Computed values

With HSE06 on r2SCAN geometries, we obtain for Na on Ga's site at the perfect basal screw dislocation in Ga1 N1 [P6_3mc, #186] (Burgers vector 1/3⟨11-20⟩, line along ⟨11-20⟩, core structure: shuffle set, in the middle of a six-membered ring, one defect per 12.7 Å of line) (remark: the same calculation in r2SCAN missed its lab check in Si) an Eb to the dislocation (Eb > 0 attractive), EF − E_VBM = 0.16 eV of 1.79 eV and an Eb to the dislocation (Eb > 0 attractive), EF − E_VBM = 2.98 eV of 1.57 eV.

With HSE06 on r2SCAN geometries, we obtain for interstitial Zr at the 90° Shockley partial in Si [Fd-3m, #227] (Burgers vector 1/6⟨112⟩, line along ⟨110⟩, glide plane (111), core structure: glide set, with the double-period reconstruction, one defect per 15.4 Å of line) (remark: the same calculation in r2SCAN missed its lab check) a defect–dislocation binding energy for q = +1, positive for attraction of 0.94 eV and a defect–dislocation binding energy for q = 0, positive for attraction of 1.23 eV.

With HSE06 on r2SCAN geometries, we obtain for P on C's site at the C core of the 90° Shockley partial in C1 Si1 [F-43m, #216] (Burgers vector 1/6⟨112⟩, line along ⟨110⟩, glide plane (111), core structure: glide set, with the double-period reconstruction, one defect per 12.3 Å of line) (remark: the same calculation in r2SCAN missed its lab check in Si) a defect–dislocation binding energy for q = +1, positive for attraction of 1.79 eV.

Calculations on Re on Nb's site at the 1/2⟨111⟩ edge dislocation in Nb [Im-3m, #229] (b = 1/2⟨111⟩, ξ ∥ ⟨112⟩, (110) glide plane, defect repeated periodically every 8.0 Å along the line) with GGA-PBEsol (remark: the same calculation in r2SCAN missed its lab check in other metals; only the best place tried, as it's hardly bound or is repelled) yield a segregation energy to the dislocation, sign chosen so that positive means attraction of -0.08 eV.

Calculations on Si on As's site at the perfect screw dislocation in As1 Ga1 [F-43m, #216] (Burgers vector 1/2⟨110⟩, line along ⟨110⟩, core structure: glide set, reconstructed with a double period, one defect per 16.0 Å of line) with r²SCAN (remark: this method missed its lab check in Si) yield a defect–dislocation binding energy for q = -1, positive for attraction of 0.50 eV.

Calculations on Ge on Al's site at the threading edge (a-type) dislocation in Al1 N1 [P6_3mc, #186] (Burgers vector 1/3⟨11-20⟩, line along [0001], glide plane (1-100), core structure: 4 ring, one defect per 10.0 Å of line) with HSE06 on r2SCAN geometries (remark: the same calculation in r2SCAN missed its lab check in Si; the clean core has a lower form, which was corrected for; the core shifts or is rebuilt, so it depends on the defects' spacing) yield an Eb to the dislocation (Eb > 0 attractive), EF − E_VBM = 0.5 eV of 0.29 eV and an Eb to the dislocation (Eb > 0 attractive), EF − E_VBM = 3.72 eV of 2.62 eV.

Calculations on W on Ta's site at the ⟨100⟩ edge dislocation in Ta [Im-3m, #229] (b = ⟨100⟩, line direction ⟨011⟩, slip plane (011), defect spacing of 9.3 Å along the line) with RPBE on PBEsol geometries (remark: the same calculation in r2SCAN missed its lab check) yield a segregation energy to the dislocation, sign chosen so that positive means attraction of 0.17 eV.

With RPBE on PBEsol geometries, we obtain for Re on Pt's site at the 1/2⟨110⟩ 60° dislocation in Pt [Fm-3m, #225] (b = 1/2⟨110⟩, ξ ∥ ⟨110⟩, (111) glide plane, defect repeated periodically every 8.3 Å along the line) (remark: the same calculation in r2SCAN missed its lab check in other metals; only the best place tried, as it's hardly bound or is repelled) a segregation energy to the dislocation, sign chosen so that positive means attraction of -0.02 eV.

Calculations on S on Sb's site at the Sb core of the 30° Shockley partial in GaSb [F-43m] (Burgers vector 1/6⟨112⟩, line along ⟨110⟩, glide plane (111), core structure: glide set, with its core atoms paired along the line, one defect per 17.3 Å of line) with r²SCAN (remark: this method missed its lab check in Si; includes the potential of a charged line, which depends on the cell) yield an Eb to the dislocation (Eb > 0 attractive), EF at midgap, q_core = -1, q_bulk = +1 of 0.79 eV.

With r²SCAN, we obtain for interstitial H at the perfect screw dislocation in InP [F-43m] (Burgers vector 1/2⟨110⟩, line along ⟨110⟩, core structure: glide set, reconstructed with a double period, one defect per 16.7 Å of line) (remark: this method missed its lab check in Si) an Eb to the dislocation (Eb > 0 attractive), EF − E_VBM = 0.25 eV of 1.03 eV and an Eb to the dislocation (Eb > 0 attractive), EF − E_VBM = 0.93 eV of 1.30 eV.

Calculations on Cd on Al's site at the Al core of the 90° Shockley partial in AlSb [F-43m] (Burgers vector 1/6⟨112⟩, line along ⟨110⟩, glide plane (111), core structure: glide set, with the double-period reconstruction, one defect per 17.5 Å of line) with r²SCAN (remark: this method missed its lab check in Si; includes the potential of a charged line, which depends on the cell) yield a defect–dislocation binding energy for q = -1, positive for attraction of 0.07 eV.

Calculations on Au on Al's site at the 1/2⟨110⟩ 60° dislocation in Al [Fm-3m, #225] (b = 1/2⟨110⟩, ξ ∥ ⟨110⟩, (111) glide plane, defect repeated periodically every 8.5 Å along the line) with RPBE on PBEsol geometries (remark: the same calculation in r2SCAN missed its lab check) yield a segregation energy to the dislocation, sign chosen so that positive means attraction of 0.13 eV.

With r²SCAN, we obtain for In on B's site at the B core of the 30° Shockley partial in B1 P1 [F-43m, #216] (Burgers vector 1/6⟨112⟩, line along ⟨110⟩, glide plane (111), core structure: glide set, with its core atoms paired along the line, one defect per 12.8 Å of line) (remark: this method missed its lab check in Si) a defect–dislocation binding energy for q = 0, positive for attraction of 1.27 eV.

Calculations on interstitial Li at the As core of the 90° Shockley partial in BAs [F-43m] (Burgers vector 1/6⟨112⟩, line along ⟨110⟩, glide plane (111), core structure: glide set, with the double-period reconstruction, one defect per 13.5 Å of line) with HSE06 on r2SCAN geometries (remark: the same calculation in r2SCAN missed its lab check in Si; includes the potential of a charged line, which depends on the cell; an electronic state is unsure) yield an Eb to the dislocation, attraction positive, EF − E_VBM = 46% of Eg, q = -2 at the core and +1 in the bulk of 1.02 eV and a defect–dislocation binding energy for q = +1, positive for attraction of -0.10 eV.

Calculations on Sn on Au's site at the 1/2⟨110⟩ 60° dislocation in Au [Fm-3m, #225] (b = 1/2⟨110⟩, ξ ∥ ⟨110⟩, (111) glide plane, defect repeated periodically every 8.7 Å along the line) with RPBE on PBEsol geometries (remark: the same calculation in r2SCAN missed its lab check in other metals) yield a segregation energy to the dislocation, sign chosen so that positive means attraction of 0.17 eV.

With r²SCAN, we obtain for Na on Zn's site at the Zn core of the 30° Shockley partial in ZnSe [F-43m] (Burgers vector 1/6⟨112⟩, line along ⟨110⟩, glide plane (111), core structure: glide set, unreconstructed, one defect per 16.0 Å of line) (remark: this method missed its lab check in Si; includes the potential of a charged line, which depends on the cell) a defect–dislocation binding energy for q = -1, positive for attraction of 0.93 eV.

With r²SCAN, we obtain for interstitial Ni at the 30° Shockley partial in Ge [Fd-3m, #227] (Burgers vector 1/6⟨112⟩, line along ⟨110⟩, glide plane (111), core structure: glide set, with its core atoms paired along the line, one defect per 16.1 Å of line) (remark: this method missed its lab check in Si) an Eb to the dislocation (Eb > 0 attractive), EF − E_VBM = 0.09 eV of 0.57 eV and an Eb to the dislocation (Eb > 0 attractive), EF − E_VBM = 0.23 eV of 0.57 eV.

With HSE06 on r2SCAN geometries, we obtain for interstitial H at the Al core of the 30° Shockley partial in AlAs [F-43m] (Burgers vector 1/6⟨112⟩, line along ⟨110⟩, glide plane (111), core structure: glide set, with its core atoms paired along the line, one defect per 16.1 Å of line) (remark: the same calculation in r2SCAN missed its lab check in Si; includes the potential of a charged line, which depends on the cell) an Eb to the dislocation (Eb > 0 attractive), EF at midgap, q_core = +1, q_bulk = -1 of 2.17 eV and a defect–dislocation binding energy for q = +1, positive for attraction of 2.17 eV.